With r2SCAN+D3(BJ), we obtain for ordered GaP0.5As0.5 in No. 46 (remark: doubtful: it includes the strain energy of another functional's geometry) an energy per atom referenced to the P-4m2 atomic arrangement of 0.755 meV atom⁻¹.